BaYbY2O5 [Cmcm] was studied in DFT-PBE, where its magnetization M equals 0.01 μB/atom.